Calculated properties

1. SiCl adsorbed on Mo(110) already carrying 14.3 Si adatoms per square nanometre, in-plane cell area 1.12 nm²: optB88-vdW//rev-vdW-DF2 (remark: the same calculation in rev-vdW-DF2 missed its lab check on clean surfaces; an adsorbed state may be short-lived) change in adsorption energy from the clean surface (positive if weaker) 1.32 eV
2. NH3 adsorbed on Ru(0001) precovered with 1.3 chd per nm², 1.59 nm² cell, chd: 1,3-cyclohexadiene: RPBE//rev-vdW-DF2 (remark: the same calculation in rev-vdW-DF2 missed its lab check on clean surfaces; the search may have missed a lower arrangement of the layer; the clean surface's cell may differ in width) change in adsorption energy from the clean surface (positive if weaker) 0.18 eV